{"compound": "MnAu₂Zn", "space_group": "Fm3̄m, #225", "experimental value": "MnAu2Zn (B2, Pm-3m): saturation moment per atom = 1.15 μB", "method": "PBEsol", "magnetization M [μB/atom]": 0.99}
{"compound": "TaTi₂O₆", "space_group": "P4₂/mnm, #136", "method": "BLYP", "magnetization M [μB/atom]": 0.11}
{"compound": "RhNi3", "space_group": "Pm-3m", "system": "(111) surface, 6.2 Å film", "method": "HSE06", "magnetization M [μB/atom]": 1.03}
{"compound": "CsCuF₃", "space_group": "P4/mbm, #127", "system": "(100) surface plane, 9.7 Å film", "method": "EV93", "magnetization M [μB/atom]": 0.10}